Simulation summary

DD-r2SCANH with spin-orbit coupling predicts that the silver gold sulfide AgAuS (space group Cmcm) has an Eg^dir − Eg (DD-r2SCANH) of 0.79 eV. DD-r2SCANH gives K2P4O11 (space group C2) an Eg^dir − Eg (DD-r2SCANH) of 0.02 eV. DD-r2SCANH with spin-orbit coupling predicts that Pb7Th3Si6O25 (space group P1) has an Eg^dir − Eg (DD-r2SCANH) of 0.22 eV. DD-r2SCANH predicts that Si4O7(OH)2 (space group C2/c) has an Eg^dir − Eg (DD-r2SCANH) of 0.06 eV. DD-r2SCANH with spin-orbit coupling predicts that Sr2ICl3 (space group P3m1) has an Eg^dir − Eg (DD-r2SCANH) of 0.00 eV. DD-r2SCANH predicts that BeScSiO4(OH) (space group P2_1/c) has an Eg^dir − Eg (DD-r2SCANH) of 0.04 eV. DD-r2SCANH with spin-orbit coupling gives corundum-type Mg4Nb2O9 an Eg^dir − Eg (DD-r2SCANH) of 0.00 eV. DD-r2SCANH with spin-orbit coupling predicts that RbOCN (space group Ama2) has an Eg^dir − Eg (DD-r2SCANH) of 0.00 eV. DD-r2SCANH with spin-orbit coupling gives the lithium copper oxide Li3CuO2 (space group Ibam) an Eg^dir − Eg (DD-r2SCANH) of 0.00 eV. DD-r2SCANH with spin-orbit coupling predicts that BaSi(BO3)2 (space group R-3) has an Eg^dir − Eg (DD-r2SCANH) of 0.04 eV. DD-r2SCANH with spin-orbit coupling predicts that LiZnHB2O5 (space group P1) has an Eg^dir − Eg (DD-r2SCANH) of 0.40 eV. DD-r2SCANH predicts that magnesium oxalate (space group P2_1/c) has an Eg^dir − Eg (DD-r2SCANH) of 0.00 eV. DD-r2SCANH with spin-orbit coupling predicts that the mercury palladium fluoride HgPdF4 (space group I4/mcm) has an Eg^dir − Eg (DD-r2SCANH) of 0.02 eV. DD-r2SCANH with spin-orbit coupling gives rhombohedral LaAlO3 (space group R-3c) an Eg^dir − Eg (DD-r2SCANH) of 0.02 eV. DD-r2SCANH with spin-orbit coupling predicts that Ba3Ge2O4Te3 (space group R3m) has an Eg^dir − Eg (DD-r2SCANH) of 0.00 eV. DD-r2SCANH with spin-orbit coupling predicts that ThHfBr2Cl6 (space group C2) has an Eg^dir − Eg (DD-r2SCANH) of 0.00 eV.